DFT results

Calculations on Al2Pd5Y (space group I4/mmm) with r2SCAN meta-GGA yield a mean atomic volume of 15.7 Å^3/atom.

Calculations on AgHfO5As (space group C2/c) with r2SCAN meta-GGA yield a V_zz(As) of -1.57 ×10²¹ V/m², an asymmetry parameter of the electric field gradient at As of 0.14, an As NQCC (absolute value) of 11.8 MHz and a highest NQR transition frequency for As of 5.93 MHz.

With r2SCAN meta-GGA, we obtain for Ti3Nb (space group I4/mmm) a ρ × λ (worst axis) of 10.5 ×10⁻¹⁶ Ω m² and a current spin polarization of 22 %.

With r²SCAN+rVV10 shifted to the HSE06 gap, we obtain for C7H9BrCuN (space group C2/c) a RI (long-wavelength limit) of 1.82, an optical permittivity ε_opt of 3.29, a refractive index at a wavelength of 589 nm of 1.87, a Δn(λ → ∞) of 0.228, a Δn at 589 nm of 0.258 and an optical absorption edge at 1 μm⁻¹ (direct transitions only) of 3.05 eV.